Calculated properties

CuAl₂ (I4/mcm, tetragonal), freestanding 0.99 nm (110) film, 9 atomic layers, both faces Al-terminated and cut 1.35 Å above the next Al layer, with 4.9 N atoms/nm² adsorbed in an ordered layer on the top face, 300 K, current along [1-1-1]; PBEsol on rescaled r2SCAN geometries (remark: not checked against measurements); ballistic conductance per width (Fermi level shifted by -0.2 eV) 6.70 G₀/nm; ballistic conductance per width (Fermi level shifted by -0.1 eV) 6.56 G₀/nm; ballistic conductance per width (Fermi level shifted by +0.1 eV) 7.50 G₀/nm; ballistic conductance per width (Fermi level shifted by +0.2 eV) 7.70 G₀/nm
RhAl (Pm3̄m, cubic), freestanding 3.01 nm (111) film, 35 atomic layers, both faces Al-terminated, 300 K, current along [1-21]; PBEsol on rescaled r2SCAN geometries (remark: not checked against measurements); ballistic conductance per width (Fermi level shifted by -0.2 eV) 15.2 G₀/nm; ballistic conductance per width (Fermi level shifted by -0.1 eV) 15.9 G₀/nm; ballistic conductance per width (Fermi level shifted by +0.1 eV) 15.2 G₀/nm; ballistic conductance per width (Fermi level shifted by +0.2 eV) 16.5 G₀/nm
TiAl (P4/mmm, tetragonal), freestanding 1.02 nm (001) film, indices of the four-atom cell, 5 atomic layers, both faces Al-terminated, 300 K, current along [100]; DFT (r2SCAN) (remark: not checked against measurements); ballistic conductance per width 8.46 G₀/nm; ballistic conductance per cross-sectional area 0.645 ×10¹⁵ S/m²; ratio to the bulk's ballistic conductance per area 0.756; ratio to the bulk's conductivity (at the same constant relaxation time) 0.656
RuAl (Pm-3m), free-standing 2.95 nm thick (110) film, 14 atomic layers, with 7.9 N atoms/nm² adsorbed in an ordered layer on the top face, 300 K, current along [1-10]; DFT (r2SCAN) (remark: not checked against measurements; magnetic here, unlike the bulk, perhaps spuriously; functionals differ widely on its moments); ballistic conductance per width 29.5 G₀/nm; ballistic conductance per cross-sectional area 0.773 ×10¹⁵ S/m²; ratio to the bulk's ballistic conductance per area 0.568; ratio to the bulk's conductivity (at the same constant relaxation time) 0.416; share of the ballistic conductance in the majority spin channel 50 %; ratio to the clean film's ballistic conductance (along the same crystal direction) 0.838
Ni₂Si (Pnma, orthorhombic), freestanding 0.49 nm (100) film, 12 atomic layers, both faces Ni-terminated and cut 0.63 Å above the next Ni layer, 300 K, current along [010]; PBEsol on rescaled r2SCAN geometries (remark: not checked against measurements); ballistic conductance per width (Fermi level shifted by -0.2 eV) 6.13 G₀/nm; ballistic conductance per width (Fermi level shifted by -0.1 eV) 5.16 G₀/nm; ballistic conductance per width (Fermi level shifted by +0.1 eV) 4.86 G₀/nm; ballistic conductance per width (Fermi level shifted by +0.2 eV) 4.80 G₀/nm
Ta (Im3̄m, cubic), freestanding 2.98 nm (100) film, 18 atomic layers, 300 K, current along [001]; PBEsol + non-self-consistent spin-orbit coupling on rescaled r2SCAN geometries (remark: not checked against measurements); ballistic conductance per width 53.1 G₀/nm; ballistic conductance per cross-sectional area 1.39 ×10¹⁵ S/m²; ratio to the bulk's ballistic conductance per area 0.747; ratio to the bulk's conductivity (at the same constant relaxation time) 0.633
Mo (Im3̄m, cubic), freestanding 1.37 nm (111) film, 15 atomic layers, 300 K, current along [1-21]; PBEsol on rescaled r2SCAN geometries (remark: not checked against measurements); ballistic conductance per width 9.29 G₀/nm; ballistic conductance per cross-sectional area 0.531 ×10¹⁵ S/m²; ratio to the bulk's ballistic conductance per area 0.415; ratio to the bulk's conductivity (at the same constant relaxation time) 0.144
CoSi₂ (Fm3̄m, cubic), freestanding 1.88 nm (110) film, 10 atomic layers, 300 K, current along [1-10]; DFT (r2SCAN) (remark: not checked against measurements); ballistic conductance per width (Fermi level shifted by -0.2 eV) 16.4 G₀/nm; ballistic conductance per width (Fermi level shifted by -0.1 eV) 15.8 G₀/nm; ballistic conductance per width (Fermi level shifted by +0.1 eV) 16.1 G₀/nm; ballistic conductance per width (Fermi level shifted by +0.2 eV) 15.3 G₀/nm
Ir (Fm3̄m, cubic), freestanding 3.11 nm (111) film, 14 atomic layers, 300 K, current along [10-1]; PBEsol on rescaled r2SCAN geometries (remark: not checked against measurements); ballistic conductance per width 70.2 G₀/nm; ballistic conductance per cross-sectional area 1.76 ×10¹⁵ S/m²; ratio to the bulk's ballistic conductance per area 0.860; ratio to the bulk's conductivity (at the same constant relaxation time) 0.730
Rh (Fm-3m), free-standing 2.28 nm thick (100) film, 12 atomic layers, 300 K, current along [001]; PBEsol on rescaled r2SCAN geometries (remark: not checked against measurements); ballistic conductance per width 56.4 G₀/nm; ballistic conductance per cross-sectional area 1.93 ×10¹⁵ S/m²; ratio to the bulk's ballistic conductance per area 0.804; ratio to the bulk's conductivity (at the same constant relaxation time) 0.620
PtSi (Pnma, orthorhombic), freestanding 0.9 nm (010) film, 5 atomic layers, 300 K, current along [100]; PBEsol + non-self-consistent spin-orbit coupling on rescaled r2SCAN geometries (remark: not checked against measurements); ballistic conductance per width (Fermi level shifted by -0.2 eV) 4.78 G₀/nm; ballistic conductance per width (Fermi level shifted by -0.1 eV) 4.87 G₀/nm; ballistic conductance per width (Fermi level shifted by +0.1 eV) 4.51 G₀/nm; ballistic conductance per width (Fermi level shifted by +0.2 eV) 4.54 G₀/nm
Mo₃Al (Pm3̄n, cubic), freestanding 0.93 nm (100) film, 7 atomic layers, both faces Al/Mo-terminated, 300 K, current along the less conductive in-plane <100> axis; RPBE on rescaled r2SCAN geometries (remark: not checked against measurements); ballistic conductance per width 7.63 G₀/nm; ballistic conductance per cross-sectional area 0.632 ×10¹⁵ S/m²; ratio to the bulk's ballistic conductance per area 1.12; ratio to the bulk's conductivity (at the same constant relaxation time) 0.868
Cu (Fm3̄m, cubic), freestanding 2.28 nm (110) film, 18 atomic layers, 300 K, current along [1-10]; PBEsol on rescaled r2SCAN geometries (remark: not checked against measurements); ballistic conductance per width (Fermi level shifted by -0.2 eV) 34.2 G₀/nm; ballistic conductance per width (Fermi level shifted by -0.1 eV) 34.4 G₀/nm; ballistic conductance per width (Fermi level shifted by +0.1 eV) 34.3 G₀/nm; ballistic conductance per width (Fermi level shifted by +0.2 eV) 34.3 G₀/nm
Al₃Sc (Pm3̄m, cubic), freestanding 0.72 nm (110) film, 5 atomic layers, both faces Al-terminated, 300 K, current along [001]; RPBE on rescaled r2SCAN geometries (remark: not checked against measurements); ballistic conductance per width (Fermi level shifted by -0.2 eV) 6.27 G₀/nm; ballistic conductance per width (Fermi level shifted by -0.1 eV) 7.13 G₀/nm; ballistic conductance per width (Fermi level shifted by +0.1 eV) 7.91 G₀/nm; ballistic conductance per width (Fermi level shifted by +0.2 eV) 8.03 G₀/nm
Mo₂N (I4₁/amd, tetragonal), freestanding 0.64 nm (100) film, 3 atomic layers, 300 K, current along [001]; RPBE on rescaled r2SCAN geometries (remark: not checked against measurements); ballistic conductance per width (Fermi level shifted by -0.2 eV) 3.74 G₀/nm; ballistic conductance per width (Fermi level shifted by -0.1 eV) 3.96 G₀/nm; ballistic conductance per width (Fermi level shifted by +0.1 eV) 3.42 G₀/nm; ballistic conductance per width (Fermi level shifted by +0.2 eV) 5.37 G₀/nm
CoSi (P213), free-standing 1.1 nm thick (100) film, 20 atomic layers, both faces Co/Si-terminated and cut 0.87 Å above the next Co/Si layer, with 5.2 F atoms/nm² adsorbed in an ordered layer on the top face, 300 K, current along the less conductive in-plane <100> axis; PBEsol on rescaled r2SCAN geometries (remark: not checked against measurements; functionals differ widely on its moments); ballistic conductance per width 3.09 G₀/nm; ballistic conductance per cross-sectional area 0.218 ×10¹⁵ S/m²; ratio to the bulk's ballistic conductance per area 2.89; ratio to the bulk's conductivity (at the same constant relaxation time) 2.05; ratio to the clean film's ballistic conductance (along the same crystal direction) 0.648